Within r²SCAN, Re (hcp) bicrystal with a (30-31) symmetric tilt boundary, rotation axis [1-210] (remark: not checked against measurements; may depend on the cell's size) is found to have a separation energy per unit area with respect to the crystal's relaxed free surfaces of 5.13 J/m^2. Within r²SCAN, the Σ9 (114)[1-10] symmetric tilt grain boundary in rock-salt TiN (remark: not checked against measurements) is found to have a separation energy per unit area with respect to the crystal's relaxed free surfaces of 2.18 J/m^2 and a bulk work of separation W_sep for the same planes as the GB of 4.74 J/m^2. Within r²SCAN, Zr (hcp) bicrystal with a (11-28) symmetric tilt boundary, rotation axis [1-100] (remark: not checked against measurements; r2SCAN puts another bulk phase lower; may depend on the cell's size; the boundary is a wide layer) is found to have a separation energy per unit area with respect to the crystal's relaxed free surfaces of 3.16 J/m^2. Within r²SCAN, the (31-42) twin boundary in hcp Hf (remark: not checked against measurements; may depend on the cell's size; the boundary is a wide layer) is found to have a separation energy per unit area with respect to the crystal's relaxed free surfaces of 3.20 J/m^2. the Σ9 (771)/(-5-57)[1-10] asymmetric tilt grain boundary in diamond-cubic C was studied in r²SCAN (remark: not checked against measurements; a lower structure may exist), where its separation energy per unit area with respect to the crystal's relaxed free surfaces equals 7.54 J/m^2. the Σ7 (321)[-111] symmetric tilt grain boundary in fcc Ag was studied in r²SCAN (remark: not checked against measurements), where its separation energy per unit area with respect to the crystal's relaxed free surfaces equals 1.62 J/m^2 and its bulk work of separation W_sep for the same planes as the GB equals 2.16 J/m^2. the Σ41 (338)[1-10] symmetric tilt grain boundary in bcc Ta was studied in r²SCAN (remark: not checked against measurements; may depend on the cell's size), where its separation energy per unit area with respect to the crystal's relaxed free surfaces equals 4.70 J/m^2. the Σ7 (41-50) twin boundary in WC-type WC was studied in r²SCAN (remark: not checked against measurements), where its separation energy per unit area with respect to the crystal's relaxed free surfaces equals 5.20 J/m^2 and its bulk work of separation W_sep for the same planes as the GB equals 8.46 J/m^2. the (22-43) twin boundary in WC-type TaN was studied in r²SCAN (remark: not checked against measurements), where its separation energy per unit area with respect to the crystal's relaxed free surfaces equals 3.59 J/m^2 and its bulk work of separation W_sep for the same planes as the GB equals 6.94 J/m^2. the Σ17(334)[1-10] STGB in rocksalt MgO was studied in r²SCAN (remark: not checked against measurements), where its separation energy per unit area with respect to the crystal's relaxed free surfaces equals 4.72 J/m^2 and its bulk work of separation W_sep for the same planes as the GB equals 7.03 J/m^2. the Σ59 (7-13)[11-2] symmetric tilt grain boundary in rock-salt HfN was studied in r²SCAN (remark: not checked against measurements), where its separation energy per unit area with respect to the crystal's relaxed free surfaces equals 2.49 J/m^2 and its bulk work of separation W_sep for the same planes as the GB equals 4.47 J/m^2. Within r²SCAN, the Σ3(110)/(114)[1-10] asymmetric tilt GB in diamond cubic Ge (remark: not checked against measurements; may depend on the cell's size) is found to have a separation energy per unit area with respect to the crystal's relaxed free surfaces of 2.15 J/m^2. the (31-44) twin boundary in WC-type MoP was studied in r²SCAN (remark: not checked against measurements), where its separation energy per unit area with respect to the crystal's relaxed free surfaces equals 2.64 J/m^2 and its bulk work of separation W_sep for the same planes as the GB equals 4.29 J/m^2. Within r²SCAN, the Σ3 (112)[1-10] symmetric tilt grain boundary in rock-salt TaC (remark: not checked against measurements) is found to have a separation energy per unit area with respect to the crystal's relaxed free surfaces of 4.62 J/m^2 and a bulk work of separation W_sep for the same planes as the GB of 6.76 J/m^2. Within r²SCAN, the Σ21 (541)[-111] symmetric tilt grain boundary in diamond-cubic Si (remark: not checked against measurements; may depend on the cell's size) is found to have a separation energy per unit area with respect to the crystal's relaxed free surfaces of 2.86 J/m^2. Within r²SCAN, the β-Sn (212) twin boundary (remark: not checked against measurements; r2SCAN puts another bulk phase lower; may depend on the cell's size; the boundary is a wide layer) is found to have a separation energy per unit area with respect to the crystal's relaxed free surfaces of 0.72 J/m^2. Within r²SCAN, the Σ9(552)/(-1-12)[1-10] asymmetric tilt grain boundary of fcc aluminum (remark: not checked against measurements) is found to have a separation energy per unit area with respect to the crystal's relaxed free surfaces of 1.55 J/m^2 and a bulk work of separation W_sep for the same planes as the GB of 2.16 J/m^2. Within r²SCAN, the Σ29(520)[001] symmetric tilt GB in fcc Au (remark: not checked against measurements; may depend on the cell's size) is found to have a separation energy per unit area with respect to the crystal's relaxed free surfaces of 1.78 J/m^2. the Σ59 (7-13)[11-2] symmetric tilt grain boundary in rock-salt TiC was studied in r²SCAN (remark: not checked against measurements), where its separation energy per unit area with respect to the crystal's relaxed free surfaces equals 4.07 J/m^2 and its bulk work of separation W_sep for the same planes as the GB equals 6.50 J/m^2. the Σ21 (541)[-111] symmetric tilt grain boundary in bcc Fe was studied in r²SCAN (remark: not checked against measurements; r2SCAN probably overstates its magnetism), where its separation energy per unit area with respect to the crystal's relaxed free surfaces equals 3.99 J/m^2. the (43-73) twin boundary in hcp Ru was studied in r²SCAN (remark: not checked against measurements; a lower structure may exist; may depend on the cell's size), where its separation energy per unit area with respect to the crystal's relaxed free surfaces equals 5.11 J/m^2. the Σ51 (117)[1-10] symmetric tilt grain boundary in CsCl-type RuAl was studied in r²SCAN (remark: not checked against measurements), where its separation energy per unit area with respect to the crystal's relaxed free surfaces equals 3.99 J/m^2 and its bulk work of separation W_sep for the same planes as the GB equals 5.54 J/m^2. Within r²SCAN, the Σ5 (001) twist grain boundary in bcc Nb (remark: not checked against measurements) is found to have a separation energy per unit area with respect to the crystal's relaxed free surfaces of 3.53 J/m^2 and a bulk work of separation W_sep for the same planes as the GB of 4.85 J/m^2. the Σ3 (112)[1-10] symmetric tilt grain boundary in rock-salt ZrN was studied in r²SCAN (remark: not checked against measurements), where its separation energy per unit area with respect to the crystal's relaxed free surfaces equals 2.94 J/m^2 and its bulk work of separation W_sep for the same planes as the GB equals 5.15 J/m^2.